Calculated properties

| Formula | Space group | Case | Theory | Remark | Electron affinity [eV] |
|---|---|---|---|---|---|
| AsSe2 | C2/m | sheet, 5 layers | r²SCAN+rVV10 | - | 4.39 |
| HfTiSi2O8 | No. 71 | (010)-oriented surface, 9.4 Å thin film | r²SCAN+rVV10 | - | 6.46 |
| Cs2ThI6 | No. 225 | (111)-oriented surface, 20.6 Å thin film | DFT (r2SCAN) | - | 2.62 |
| CuPbAsO4 | No. 2 | (001)-oriented surface, 15.0 Å thin film | DFT (r2SCAN) | - | 4.58 |
| InAl3Sb4 | Cm | (010) surface, 11.1 Å film | DFT-LDA | - | 4.22 |
| BeCu2I4 | I-42m | (101) surface, 10.5 Å film | hybrid DFT (HSE06) | - | 2.26 |
| zirconium(IV) fluoride | No. 14 | (001)-oriented surface, 15.3 Å thin film | WC | - | 4.82 |
| RbSnCl2I | P-1 | (110) surface, 4.6 Å film | HLE16 | - | 3.02 |
| Mg2AgGaS4 | No. 121 | (100)-oriented surface, 5.7 Å thin film | DFT (PBEsol) | - | 4.37 |
| magnesium dicarbide | No. 136 | (110)-oriented surface, 5.5 Å thin film | r²SCAN+rVV10 | - | 3.10 |
| HfTeSe4 | No. 12 | freestanding sheet, 3-layer stack | DFT-LDA | - | 4.98 |
| Tl4InBr5 | I4/m | (110) surface, 7.3 Å film | HISS+SOC | - | 2.77 |
| ZnInPS | No. 160 | (11-20)-oriented surface, 16.0 Å thin film | r²SCAN+D3(BJ) | - | 3.82 |
| hafnium(IV) sulfide | No. 166 | freestanding sheet, 1 layer thick | HSEsol | - | 4.99 |
| Sr5N2S2 | No. 12 | (010)-oriented surface, 7.3 Å thin film | DFT (r2SCAN) | - | 2.10 |
| Al5PAsSb3 | No. 44 | (010)-oriented surface, 8.4 Å thin film | sX-LDA | - | 4.30 |
| InGaSTe | - | neutral Te-on-S antisite defect in a sheet, calculated in a cell of 36 atoms | HISS | doubtful | 3.89 |
| BaInP | No. 62 | (100)-oriented surface, 3.8 Å thin film | DFT (PBEsol) | - | 2.74 |
| Pb2SnSeTe2 | P3m1 | (11-20) surface, 8.9 Å film | MS0 | - | 3.72 |
| Pb3SSeTe | No. 11 | (110)-oriented surface, 7.7 Å thin film | r²SCAN+rVV10 | - | 3.37 |
| RbNaO | No. 129 | (100)-oriented surface, 4.0 Å thin film | DFT (r2SCAN) | - | 0.93 |
| MgHgI2 | R-3m | (11-20) surface, 6.1 Å film | DFT (PBEsol) | - | 2.97 |
| Hg3STe2 | No. 36 | (010)-oriented surface, 3.8 Å thin film | DFT (r2SCAN) | - | 4.15 |
| KNa2VO4 | - | (100)-cut slab, ~14 Å thick, indexed on the ordered crystal's axes | DFT-LDA | - | 3.05 |